FeNiP (space group No. 6), +2% biaxial strain in the (010) plane by DFT-PBE -> volume 11.2 Å³ per atom
Sn3ZnO4 (space group No. 99) by r2SCAN+rVV10 -> formation energy per atom -1.36 eV per atom
NaICl2 (space group No. 166) by PBEsol+D3(BJ) -> formation energy per atom -1.10 eV per atom
SnGeHf2O8 (space group No. 35) by DFT-PBE -> calculated band gap 2.29 eV